Formula  Symmetry  Theory  Volume [Å³ per atom]
Ga3Al3P5As  P3m1, No. 156  GFN1-xTB (tight binding)  22.0